First-principles data

With r²SCAN, we obtain for Y5IrSe4 [I4/mmm] a density of states at the Fermi level with spin-orbit coupling of 0.50 per eV per atom. With r²SCAN, we obtain for Sc6PdIn2 [P-62m] a L* of 73, an a* coordinate in CIELAB color space of 1, a b* (CIELAB color) of 3 and a C* value in CIELAB color space of 3. With r²SCAN, we obtain for Sr2BiZnO5 [Cmc21] a density of states at the Fermi level with spin-orbit coupling of 0.20 per eV per atom. With r²SCAN, we obtain for CrRhAs2 [Pmc21] a site-resolved magnetic moment (Cr) of 2.62 μB and a site-resolved magnetic moment (Rh) of -0.09 μB. With r²SCAN, we obtain for Y2MgPdO6 [P21/c] a number of electrons in occupied 4d states per Y atom of 1.2, a centre of gravity of the occupied Y 4d states with respect to the top of the valence band of -2.98 eV, a number of electrons in occupied 4d states per Pd atom of 7.9, a centre of gravity of the occupied Pd 4d states with respect to the top of the valence band of -3.75 eV, a number of electrons in occupied 2p states per O atom of 5.0 and a centre of gravity of the occupied O 2p states with respect to the top of the valence band of -2.46 eV. Calculations on Ag2AuV3S6 [P-62m] with r²SCAN yield a density of states at the Fermi level with spin-orbit coupling of 0.06 per eV per atom. Calculations on AgSb4Te7 [P-3m1] with r2SCAN+rVV10 yield an imaginary part of the dielectric constant due to interband transitions at 0.5 eV of 43, an imaginary part of the dielectric constant due to interband transitions at 0.75 eV of 17, an imaginary part of the dielectric constant due to interband transitions at 1 eV of 12, an imaginary part of the dielectric constant due to interband transitions at 1.25 eV of 20, an imaginary part of the dielectric constant due to interband transitions at 1.5 eV of 38 and an imaginary part of the dielectric constant due to interband transitions at 2 eV of 49. Calculations on MgHf2Pd9 [P4/mmm] with r²SCAN yield a ρλ figure of merit along the worst transport axis of 32.5 ×10⁻¹⁶ Ω m². With r²SCAN, we obtain for WNi2Ir [I-4m2] a stiffness matrix element C11 of 391 GPa, a stiffness matrix element C12 of 258 GPa, a stiffness matrix element C13 of 251 GPa, a stiffness matrix element C33 of 463 GPa, a stiffness matrix element C44 of 150 GPa and a stiffness matrix element C66 of 199 GPa. With r2SCAN+U, we obtain for Cr(SO4)2 [R3] a magnetization of 0.17 T and a spin polarization at the Fermi level of 100 %. Calculations on CrNi6Pt2 [C2/m] with r²SCAN yield an ωp of 3.70 eV, an RMS Fermi velocity of 2.65 ×10⁵ m/s, a ρλ of 11.0 ×10⁻¹⁶ Ω m², a minimum plasma frequency of 2.92 eV, a largest principal value of ωp of 4.11 eV and a product of resistivity and electron mean free path along the most favourable axis of 8.76 ×10⁻¹⁶ Ω m². Calculations on LaCoH6 [R-3m] with r²SCAN yield a computed bandgap of 2.12 eV. Calculations on MnNb3O8 [Cm] with r2SCAN+U yield a magnetization of 0.070 T. With r²SCAN, we obtain for RuIrGaSi [F-43m] a Re εr at 633 nm wavelength of 3.9 and an ε2 at 633 nm of 15. Calculations on La2RhPd3Sn2 [P3m1] with r²SCAN yield a La 5d PDOS at EF (states/eV/La atom) of 0.60, a La 4f PDOS at EF (states/eV/La atom) of 0.077, a Rh 4d PDOS at EF (states/eV/Rh atom) of 0.51, a Pd 4d PDOS at EF (states/eV/Pd atom) of 0.27, a Sn 5s PDOS at EF (states/eV/Sn atom) of 0.028 and a Sn 5p PDOS at EF (states/eV/Sn atom) of 0.81. Calculations on VNi3Pd2 [Cmmm] with r²SCAN yield an average V spin magnetic moment within the atomic sphere of 0.15 μB. With r²SCAN, we obtain for LaIrInGa4 [P4/mmm] a number of electrons in occupied 5s states per In atom of 1.0, an occupied In 5s band centre relative to EF of -5.35 eV, a number of electrons in occupied 5p states per In atom of 1.8, an occupied In 5p band centre relative to EF of -2.91 eV, a number of electrons in occupied 4s states per Ga atom of 1.1 and an occupied Ga 4s band centre relative to EF of -6.39 eV. With r²SCAN, we obtain for Ba2PbAmO6 [P-1] a me* (DOS) of 1.6 m0, an effective density of states for electrons at T = 300 K of 4.9e+19 cm⁻³, an energy separation to the next conduction band of the same spin of 0.58 eV, a ΔE from CBM to opposite-spin CBM of 1.15 eV, a hole effective mass mh* of 1.2 m0 and a density-of-states mass md* for holes of 1.3 m0. With r²SCAN, we obtain for AgSeF5 [Cc] an average atomic basin volume of silver from Bader analysis of 20.0 Å^3, an average atomic basin volume of selenium from Bader analysis of 12.1 Å^3 and an average atomic basin volume of fluorine from Bader analysis of 13.7 Å^3. Calculations on AuBrF [Imma] with HSE06 yield a computed bandgap of 0.00 eV. With r2SCAN+rVV10 shifted to the HSE06 gap, we obtain for PtS2Cl6 [P-1] a direct absorption onset at α = 1 μm⁻¹ of 3.04 eV, a computed absorption threshold measured from the band-gap energy of 0.00 eV, a direct absorption onset at α = 10 μm⁻¹ of 3.36 eV, an absorption coefficient at 589 nm from direct transitions of 0.00 per μm and an ideal solar cell efficiency for a 0.5 μm thick absorber with direct absorption only of 4.1 %. With r2SCAN+rVV10, we obtain for C16H16N2O [P-1] an E(VB) − E(VB−1) of 0.19 eV. Calculations on Ba2Au3ZnGa4 [P-4m2] with r²SCAN yield an energy width ΔE of the hyperbolic window of 0.00 eV and a mean imaginary dielectric constant ε₂ due to interband transitions at wavelengths of 800 to 2500 nm of 28. With r²SCAN, we obtain for La2FeIn8 [P4/mmm] (remark: metallic, and in good metals electrons carry most of the heat) a K/μ of 1.74, a speed of sound (longitudinal) of 3.70 km/s, a sound velocity vT (shear mode) of 2.11 km/s, an average sound speed v_avg of 2.35 km/s, a Debye temperature θD of 238 K and a minimum lattice thermal conductivity κ_min of 0.51 W m⁻¹ K⁻¹.